| formula | symmetry | case | functional | remark | magnetic moment per atom [Bohr magnetons per atom] |
|---|---|---|---|---|---|
| CrHgO2 | R-3m | - | r2SCAN meta-GGA | - | 0.62 |
| Ce2Co2PbGeH2 | P4mm | - | PBEsol+SOC | - | 0.04 |
| Ce2Ir3PdSi4 | P-4m2 | at 10 GPa | HSE06 hybrid DFT | - | 0.18 |
| CoPt7 | Fm-3m | (001)-plane biaxial strain: +2%, cell clamped out of plane | HSE06 hybrid DFT | doubtful | 0.63 |
| Ti2NbCu6Al3 | P4/mmm | (001)-plane biaxial strain: -1.5%, cell clamped out of plane | r2SCAN meta-GGA | - | 0.15 |
| MnCu2SeO6 | R3 | constrained to the MnCu2TeO6 lattice | mBEEF | - | 0.34 |
| C10H10FeN4O10 | P-1 | - | rev-vdW-DF2+SOC | - | 0.11 |
| Gd4SnPTe2 | P2/m | P2/m ordered phase, 46% dissimilar pairs | GGA-PBEsol | - | 3.48 |